Computed values

At the rev-vdW-DF2 level, CH₃CH₂C(O)CHCHCHCH adsorbed on the Ir(111) surface shows a shortest bond from adsorbate C to surface Ir of 2.00 Å, a shortest bond from adsorbate O to surface Ir of 2.12 Å, a longest C-C bond length within the adsorbate of 1.52 Å and a C-O bond length within the adsorbate of 1.27 Å.